Computed values

crystal  system  functional  remark  indium-115 quadrupolar coupling C_Q [MHz]  asymmetry η<sub>Q</sub> of the quadrupole coupling tensor
amorphous InGaZnO4 of low density (5.53 g/cm³)  In atom (neighbours O at 2.07, 2.14, 2.32 and 2.52 Å; H at 1.69 Å; nearest metal Zn at 3.17 Å; 1.69 Å from the defect) at an O vacancy holding two H (charge 0; as two H on metals; the missing O was bonded to 2 In and 2 Zn; nearest metals In at 2.0 Å, Zn at 2.2 Å, In at 2.3 Å, Zn at 2.5 Å and Zn at 3.5 Å)  HSE06 on r2SCAN geometries  such values missed their lab check, which had only other elements; a learned potential made the glass  -641  0.49